First-principles data

formula	symmetry	case	method	remark	result
monoclinic La6SbTe3S2	C2/m, No. 12	-	WC	-	electronic DOS in a window of about ±0.4 eV centered on the Fermi energy 0.538 states/eV per atom
monoclinic Sn5Se5S (100)	C2/m, No. 12	12.2 Å film	DFT (PBEsol)	-	workfunction 5.1 eV
YSc2Al3N6	P-3m1	C substituting for N (next to 6 Al), 1 in 24	DFT (PBEsol)	doubtful	maximum atom-resolved spin moment 0.381 μ_B
tetragonal AlZn2SrSi	I4mm, No. 107	-	r²SCAN+D3(BJ)	-	cell volume per atom 19 Å^3/atom
tetragonal Ni2ZrSi2	I4/mmm, No. 139	Al substitutional on Ni, 1 in 10	DFT (PBEsol)	-	electronic DOS in a window of about ±0.4 eV centered on the Fermi energy 0.478 states/eV per atom
hexagonal SnGe5	P63mc, No. 186	P substitutional on Ge (site 4 of 5), 1 in 40	r2SCAN meta-GGA	doubtful: the moment doesn't fit the electron count, so bands are partly filled on this k-mesh	net spin magnetization integrated over the cell 0.762 μ_B; maximum atom-resolved spin moment 0.068 μ_B
tetragonal GaCoZr4	P4/mcc, No. 124	neutral Zr-on-Ga antisite, 24-atom cell	DFT (PBEsol)	-	electronic DOS in a window of about ±0.4 eV centered on the Fermi energy 1.186 states/eV per atom
tetragonal Ir2BaBAs (100)	I4mm, No. 107	7.9 Å film	HSE06 hybrid DFT	-	electronic DOS in a window of about ±0.2 eV centered on the Fermi energy 0.339 states/eV per atom